Simulation summary

| formula | space group | system | method | remark | average nearest-neighbor distance [Å] | film thickness (nucleus to nucleus) [Å] | shortest interatomic distance d_min [Å] |
|---|---|---|---|---|---|---|---|
| ordered CrP₀.₅As₀.₅ (100) | No. 31 | film 6.2 angstroms in thickness | PBEsol | doubtful | 2.267 | 4.832 | 2.179 |